formula	space group	functional	result
IrLiO6Ra3	C2/c, No. 15	HSE06	computed energy band gap 1.58 eV
Cu2In3La3Rh	P-62m, No. 189	r2SCAN	cell volume per atom 23.5 Å^3/atom